1. Mg6S3SeTe2 in Cm, No. 8: PET-OMat-S (machine-learned potential) (remark: without LO-TO splitting) highest optical phonon frequency at Γ 338 cm⁻¹